Relaxed structures from a DFT study of gaseous As(NH2)(OtBu)2; name: aminobis(tert-butoxy)arsine

They can include metastable forms and fragments. An ion may have rearranged or come apart. Learned potentials proposed many of the starting structures.

The neutral form of As(NH2)(OtBu)2 (1 As, 8 C, 20 H, 1 N and 2 O atoms, singlet), relaxed in ωB97X-D3(BJ):
32
pbc="F F F"
As 0.016 -0.597 -1.41
N 1.437 -0.577 -2.55
H 2.028 0.233 -2.394
H 1.154 -0.606 -3.523
C -0.589 2.388 0.528
C -1.313 1.806 -0.688
C -1.893 2.923 -1.558
C -2.426 0.851 -0.246
O -0.341 1.143 -1.522
H 0.216 3.062 0.198
H -0.134 1.583 1.124
H -1.287 2.958 1.162
H -2.611 3.532 -0.986
H -2.408 2.498 -2.433
H -1.084 3.577 -1.916
H -2.91 0.381 -1.116
H -3.192 1.403 0.319
H -2.038 0.056 0.411
C -0.16 -1.999 1.586
C 1.173 -1.611 0.936
C 2.168 -1.147 1.999
C 1.753 -2.783 0.138
O 0.983 -0.464 0.085
H -0.023 -2.839 2.286
H -0.572 -1.145 2.146
H -0.895 -2.308 0.827
H 3.116 -0.85 1.526
H 2.37 -1.951 2.724
H 1.765 -0.277 2.541
H 2.664 -2.468 -0.392
H 1.034 -3.149 -0.612
H 1.998 -3.622 0.808

The cation of As(NH2)(OtBu)2 (1 As, 8 C, 20 H, 1 N and 2 O atoms, charge +1, doublet), relaxed in ωB97X-D3(BJ):
32
pbc="F F F"
As -1.036 -0.794 0.259
N -2.206 -1.884 -0.532
H -1.972 -2.87 -0.546
H -3.179 -1.714 -0.292
C 2.396 -1.359 -1.76
C 1.542 -1.605 -0.522
C 2.248 -1.172 0.756
C 1.049 -3.045 -0.45
O 0.372 -0.711 -0.727
H 1.849 -1.634 -2.673
H 2.686 -0.3 -1.825
H 3.31 -1.968 -1.701
H 3.153 -1.777 0.909
H 1.601 -1.311 1.639
H 2.549 -0.115 0.696
H 0.429 -3.215 0.449
H 1.904 -3.734 -0.375
H 0.479 -3.311 -1.353
C -0.416 1.835 1.696
C -1.332 2.007 0.489
C -2.568 2.827 0.828
C -0.593 2.549 -0.728
O -1.884 0.672 0.104
H -0.952 1.365 2.536
H -0.06 2.82 2.034
H 0.478 1.24 1.445
H -3.249 2.873 -0.034
H -2.268 3.853 1.087
H -3.105 2.393 1.684
H -0.233 3.566 -0.513
H -1.265 2.597 -1.596
H 0.273 1.921 -0.983

The anion of As(NH2)(OtBu)2 (1 As, 8 C, 20 H, 1 N and 2 O atoms, charge -1, doublet), relaxed in ωB97X-D3(BJ):
32
pbc="F F F"
As 0.579 0.448 -0.147
N 2.004 1.301 -0.952
H 2.847 1.128 -0.419
H 1.797 2.287 -1.051
C -2.22 0.99 -2.179
C -1.823 1.99 -1.073
C -2.52 1.591 0.246
C -2.297 3.398 -1.475
O -0.436 2.036 -0.93
H -1.871 -0.02 -1.913
H -1.728 1.276 -3.124
H -3.313 0.96 -2.34
H -3.621 1.638 0.154
H -2.201 2.271 1.053
H -2.241 0.568 0.541
H -2.019 4.12 -0.69
H -3.391 3.442 -1.628
H -1.795 3.702 -2.408
C 1.347 -2.964 0.038
C 1.796 -1.978 1.137
C 0.698 -1.891 2.22
C 3.088 -2.507 1.786
O 2.079 -0.728 0.588
H 1.153 -3.975 0.439
H 0.431 -2.592 -0.448
H 2.131 -3.033 -0.735
H 0.991 -1.153 2.984
H 0.534 -2.867 2.712
H -0.256 -1.559 1.782
H 3.418 -1.81 2.575
H 3.886 -2.561 1.027
H 2.951 -3.51 2.231

The neutral form of As(OtBu)2 (1 As, 8 C, 18 H and 2 O atoms, doublet), relaxed in ωB97X-D3(BJ):
29
pbc="F F F"
As -1.545 -0.591 -0.887
C 1.551 0.312 -1.492
C 1.178 -1.172 -1.509
C 2.286 -2.014 -0.879
C 0.883 -1.642 -2.935
O 0.015 -1.409 -0.682
H 2.476 0.477 -2.068
H 1.711 0.658 -0.46
H 0.754 0.928 -1.934
H 1.993 -3.075 -0.862
H 3.223 -1.916 -1.449
H 2.467 -1.688 0.156
H 0.58 -2.7 -2.931
H 1.773 -1.534 -3.574
H 0.069 -1.047 -3.381
C -0.44 0.117 2.125
C -1.362 1.101 1.404
C -0.924 2.541 1.664
C -2.818 0.892 1.825
O -1.255 0.934 -0.03
H -0.474 0.292 3.212
H 0.598 0.236 1.781
H -0.741 -0.925 1.934
H -1.57 3.241 1.112
H 0.114 2.689 1.328
H -0.983 2.778 2.738
H -3.476 1.58 1.272
H -2.943 1.078 2.904
H -3.139 -0.141 1.618

The cation of As(OtBu)2 (1 As, 8 C, 18 H and 2 O atoms, charge +1, singlet), relaxed in ωB97X-D3(BJ):
29
pbc="F F F"
As 0.037 -1.259 1.3
C 1.963 -0.511 -1.469
C 0.948 -1.646 -1.485
C -0.376 -1.26 -2.128
C 1.523 -2.926 -2.071
O 0.663 -2.021 -0.047
H 2.258 -0.287 -2.505
H 2.869 -0.805 -0.918
H 1.543 0.405 -1.03
H -0.791 -0.342 -1.689
H -1.107 -2.077 -2.038
H -0.207 -1.076 -3.2
H 2.442 -3.221 -1.544
H 0.795 -3.748 -2.009
H 1.768 -2.759 -3.13
C 0.146 2.527 1.484
C -0.89 1.413 1.546
C -2.181 1.778 0.826
C -1.141 0.938 2.971
O -0.302 0.299 0.732
H 0.354 2.806 0.442
H -0.239 3.414 2.01
H 1.086 2.221 1.968
H -2.895 0.941 0.841
H -1.977 2.056 -0.219
H -2.649 2.638 1.327
H -0.207 0.637 3.474
H -1.573 1.761 3.557
H -1.862 0.103 3.005

The anion of As(OtBu)2 (1 As, 8 C, 18 H and 2 O atoms, charge -1, singlet), relaxed in ωB97X-D3(BJ):
29
pbc="F F F"
As -1.78 -0.357 -0.706
C 1.388 -0.539 -1.573
C 0.673 -1.813 -1.102
C 1.643 -2.68 -0.286
C 0.162 -2.604 -2.315
O -0.398 -1.514 -0.218
H 2.236 -0.786 -2.237
H 1.761 0.029 -0.707
H 0.678 0.108 -2.11
H 1.125 -3.585 0.071
H 2.518 -2.984 -0.887
H 1.994 -2.118 0.594
H -0.329 -3.532 -1.977
H 0.983 -2.867 -3.005
H -0.582 -1.994 -2.853
C 0.015 3.01 0.945
C -0.887 1.77 1.016
C -2.299 2.178 1.461
C -0.299 0.757 2.01
O -0.916 1.249 -0.305
H 0.1 3.507 1.928
H -0.394 3.728 0.217
H 1.023 2.718 0.607
H -2.951 1.29 1.444
H -2.711 2.924 0.762
H -2.297 2.607 2.479
H -0.916 -0.154 2.02
H -0.256 1.185 3.028
H 0.716 0.466 1.698

The neutral form of As(NH2)(OtBu) (1 As, 4 C, 11 H, 1 N and 1 O atoms, doublet), relaxed in ωB97X-D3(BJ):
18
pbc="F F F"
As -0.209 1.771 1.485
N 1.244 2.88 1.462
H 1.634 3.094 2.37
H 1.968 2.552 0.834
C 0.854 -1.54 -0.641
C -0.153 -0.469 -0.225
C -1.267 -1.086 0.627
C -0.732 0.235 -1.455
O 0.609 0.478 0.55
H 0.371 -2.309 -1.264
H 1.284 -2.025 0.249
H 1.674 -1.085 -1.217
H -0.846 -1.524 1.545
H -1.786 -1.88 0.067
H -2.019 -0.333 0.911
H -1.266 -0.481 -2.1
H 0.077 0.699 -2.041
H -1.438 1.025 -1.157

The cation of As(NH2)(OtBu) (1 As, 4 C, 11 H, 1 N and 1 O atoms, charge +1, singlet), relaxed in ωB97X-D3(BJ):
18
pbc="F F F"
As 0.677 1.452 1.597
N 2.132 2.35 1.299
H 2.489 3.017 1.973
H 2.677 2.244 0.449
C 0.43 -1.709 -0.468
C -0.347 -0.416 -0.267
C -1.403 -0.541 0.822
C -0.921 0.128 -1.567
O 0.69 0.593 0.141
H -0.251 -2.49 -0.837
H 0.873 -2.058 0.477
H 1.231 -1.57 -1.209
H -0.974 -0.899 1.774
H -2.156 -1.279 0.512
H -1.935 0.41 0.992
H -1.648 -0.591 -1.974
H -0.126 0.274 -2.312
H -1.439 1.085 -1.403

The anion of As(NH2)(OtBu) (1 As, 4 C, 11 H, 1 N and 1 O atoms, charge -1, singlet), relaxed in ωB97X-D3(BJ):
18
pbc="F F F"
As 0.037 1.541 2.025
N 0.914 2.908 1.055
H 1.921 2.795 1.063
H 0.611 2.982 0.092
C 0.823 -1.669 -0.554
C -0.056 -0.541 0.008
C -1.382 -1.126 0.522
C -0.344 0.486 -1.1
O 0.681 0.029 1.07
H 0.327 -2.197 -1.389
H 1.048 -2.396 0.243
H 1.778 -1.253 -0.914
H -1.177 -1.882 1.299
H -1.964 -1.599 -0.29
H -1.979 -0.318 0.973
H -0.893 0.028 -1.942
H 0.604 0.904 -1.479
H -0.948 1.307 -0.681
